Computed values

cadmium mercury telluride (Cd4Hg3Te7) (C2, no. 5), Al_Cd defect (site 3 of 4), site fraction 1/8 by PBEsol -> energy of substitution 0.78 eV
MnGe4Se5 (I4), (110) surface, 12.3 Å film by HSE06 -> electron affinity χ 3.53 eV